Computed values

titanium(III) fluoride, two-dimensional structure, biaxially strained in plane by -2%
functional: PBEsol
remark: doubtful: two programs disagree under PBEsol
workfunction: 4.80 eV

iron(II) chloride, two-dimensional structure
functional: PBEsol
workfunction: 5.29 eV

BiTaSe$_{4}$, two-dimensional structure, uniaxial strain ε$_{yy}$ = +1%, y in-plane and ⊥ shortest lattice vector
functional: MS2
workfunction: 5.62 eV

PbSiSe$_{2}$Te, two-dimensional structure
functional: rVV10
remark: doubtful
workfunction: 6.03 eV

Ga2SeTe2, sheet
functional: HSEsol
remark: doubtful: this k-mesh is coarse for a metal
workfunction: 5.26 eV

VSe2, sheet, -1.5% uniaxial strain along a shortest lattice vector
functional: PBEsol
workfunction: 5.05 eV

HgGaSSe, two-dimensional structure
functional: PBEsol
remark: doubtful
workfunction: 5.12 eV

TaHfS2Te2, ultrathin sheet, isotropic in-plane strain of -0.5%
functional: LDA
workfunction: 4.72 eV

Ga$_{2}$Ge$_{2}$S$_{5}$, two-dimensional structure
functional: LDA
workfunction: 5.74 eV

TiSeTe, two-dimensional structure, lattice fixed to that of HfSeTe
functional: PBEsol+SOC
remark: doubtful
workfunction: 5.03 eV

S2 Se2 V1 W1, isolated sheet
functional: r2SCAN+SOC
remark: doubtful
workfunction: 5.85 eV

HfPtSeSTe$_{2}$, two-dimensional structure
functional: HSE06
remark: doubtful: the step to a band edge, which was taken from another method's bands, may not hold here
workfunction: 4.47 eV